Calculated properties

* SiGe (No. 164), biaxial ε_∥ = +1.2%, (0001) plane: GLLB-SC calculated band gap 0.43 eV; vs experimental value: Si0.5Ge0.5 (alloy, amorphous): optical gap 1.43 eV (film, hydrogenated a-Si,Ge:H, about 50 at.% Ge, magnetron sputtered, Tauc plot)
* NiAg2Cu4 (No. 107), under an applied pressure of 16 GPa: PBEsol calculated band gap 0.00 eV